Computed values

We ran r²SCAN on the (100) surface plane of ScLa3 (No. 44) (t_film = 7.2 Å) and found that its near-Fermi-level density of states (DOS, window half-width ≈ 0.2 eV) is 1.511 states/eV per atom. When a sheet of O1-CoO2 (P-3m1) (3 layers) is calculated with optB88-vdW, the near-Fermi-level density of states (DOS, window half-width ≈ 0.2 eV) is 0.837 states/eV per atom, the spin polarization ratio near the Fermi energy is -62.50 % and the maximum local spin moment is 0.695 Bohr magnetons. When the (110) surface plane of tetragonal LaC2 (No. 139) (t_film = 5.5 Å) is calculated with PBE, the near-Fermi-level density of states (DOS, window half-width ≈ 0.2 eV) is 0.327 states/eV per atom. We ran PBE on the (11-20) surface of TiNbN2 (P-6m2) (5.9 Å film) and found that its near-Fermi-level density of states (DOS, window half-width ≈ 0.2 eV) is 0.629 states/eV per atom. We ran LDA on the (11-20) surface plane of BiGaZnNi (No. 156) (t_film = 4.1 Å) and found that its near-Fermi-level density of states (DOS, window half-width ≈ 0.2 eV) is 0.662 states/eV per atom. We ran revPBE on Heusler SnNi2Mg and found that its near-Fermi-level density of states (DOS, window half-width ≈ 0.2 eV) is 0.519 states/eV per atom and its mean Fermi velocity ⟨vF⟩ is 6.331 10⁵ m/s. We ran PBE on the (100) surface plane of CrPAs (No. 12) (t_film = 14.6 Å) (remark: doubtful) and found that its near-Fermi-level density of states (DOS, window half-width ≈ 0.2 eV) is 0.475 states/eV per atom. We ran r²SCAN on the (110) surface plane of Co2FeMn (No. 99) (t_film = 6.9 Å) and found that its near-Fermi-level density of states (DOS, window half-width ≈ 0.2 eV) is 0.662 states/eV per atom, its spin polarization ratio near the Fermi energy is -48.42 % and its maximum local spin moment is 3.840 Bohr magnetons. When the (10-10) surface of Cr2C (P-3m1) (12.1 Å film) is calculated with PBEsol (remark: doubtful), the near-Fermi-level density of states (DOS, window half-width ≈ 0.2 eV) is 0.921 states/eV per atom. When a thin (111)-oriented layer of CoSi2 (thickness ≈ 9 Å, Fe substituted for the outermost Si) is calculated with optB88-vdW, the near-Fermi-level density of states (DOS, window half-width ≈ 0.2 eV) is 0.375 states/eV per atom, the spin polarization ratio near the Fermi energy is -7.69 % and the maximum local spin moment is 2.812 Bohr magnetons. When the (11-20) surface plane of WP (No. 187) (t_film = 4.8 Å) is calculated with PW91, the near-Fermi-level density of states (DOS, window half-width ≈ 0.2 eV) is 0.278 states/eV per atom. We ran r²SCAN on delta′-LiAl3 (Pm-3m) and found that its near-Fermi-level density of states (DOS, window half-width ≈ 0.2 eV) is 0.292 states/eV per atom and its mean Fermi velocity ⟨vF⟩ is 12.58 10⁵ m/s. When an atomically thin sheet of HgSiCSe (No. 160) (2 monolayers) is calculated with PBE+rVV10L, the near-Fermi-level density of states (DOS, window half-width ≈ 0.2 eV) is 0.355 states/eV per atom. We ran r²SCAN on an atomically thin sheet of In2AsBi (No. 99) (1L) and found that its near-Fermi-level density of states (DOS, window half-width ≈ 0.2 eV) is 0.236 states/eV per atom. We ran PBEsol on NbSiAs (No. 129) and found that its near-Fermi-level density of states (DOS, window half-width ≈ 0.2 eV) is 0.196 states/eV per atom. When the (11-20) surface of BaPtSb (P-6m2) (4.6 Å film) is calculated with r²SCAN, the near-Fermi-level density of states (DOS, window half-width ≈ 0.2 eV) is 0.863 states/eV per atom.